[B2GP-PLYP-D3(BJ)//ωB97X-D3(BJ)] electron-impact fragmentation of ReF₆ gas into the cation ReF₅⁺ and the atomic anion F⁻ (remark: not checked against measurements): thermochemical threshold energy at 0 K = 10.83 eV
[PBE0-D3(BJ)//ωB97X-D3(BJ)] the gas-phase dissociative electron attachment e⁻ + Se(NH2)(OiPr) → Se(OiPr) + NH2⁻ (remark: not checked against measurements): thermochemical threshold energy at 0 K = 1.98 eV
[B2GP-PLYP-D3(BJ)//ωB97X-D3(BJ)] gas-phase EI fragmentation SiHClI + e⁻ → [SiClI]⁺ + H + 2e⁻ (remark: not checked against measurements): thermochemical threshold energy at 0 K = 11.02 eV
[CCSD(T)//ωB97X-D3(BJ)] dissociative electron attachment to gas-phase C₃F₃ producing CF₂C⁻ and CF, parent molecule: trifluoropropargyl radical (remark: not checked against measurements): thermochemical threshold energy at 0 K = 2.90 eV
[B2GP-PLYP-D3(BJ)//ωB97X-D3(BJ)] gas-phase EI fragmentation PClBr₂ + e⁻ → [PBr₂]⁺ + Cl + 2e⁻ (remark: not checked against measurements): thermochemical threshold energy at 0 K = 11.53 eV
[B2GP-PLYP-D3(BJ)//ωB97X-D3(BJ)] gas-phase dissociative ionization e⁻ + WF5(OiPr) → WF4(OiPr) + F⁺ + 2 e⁻ (remark: not checked against measurements): thermochemical threshold energy at 0 K = 22.41 eV
[ωB97M-V//ωB97X-D3(BJ)] gas-phase dissociative ionization e⁻ + SiF2(NHtBu) → SiF(NHtBu) + F⁺ + 2 e⁻ (remark: not checked against measurements): thermochemical threshold energy at 0 K = 21.79 eV
[r2SCAN-D4//ωB97X-D3(BJ)] gas-phase dissociative electron attachment e⁻ + RhMe → Rh + CH3⁻ (remark: not checked against measurements; a ground state's spin is unsure; an atom's spin-orbit lowering may be too small): thermochemical threshold energy at 0 K = 2.45 eV
[ωB97M-V//ωB97X-D3(BJ)] gas-phase dissociative ionization e⁻ + HfCl4(OMe2) → HfCl3(OMe2) + Cl⁺ + 2 e⁻ (remark: not checked against measurements): thermochemical threshold energy at 0 K = 18.11 eV
[B2GP-PLYP-D3(BJ)//ωB97X-D3(BJ)] the gas-phase dissociative electron attachment e⁻ + MnMe(CO)2 → Mn(CO)2 + CH3⁻ (remark: not checked against measurements; spin-contaminated): thermochemical threshold energy at 0 K = 1.82 eV
[CCSD(T)//ωB97X-D3(BJ)] gas-phase dissociative electron attachment e⁻ + MgCp(SH) → Mg(SH) + Cp⁻ (remark: not checked against measurements): thermochemical threshold energy at 0 K = 1.86 eV
[B2GP-PLYP-D3(BJ)//ωB97X-D3(BJ)] electron-impact fragmentation of CuHF gas into the cation CuF⁺ and the atomic anion H⁻ (remark: not checked against measurements): thermochemical threshold energy at 0 K = 11.75 eV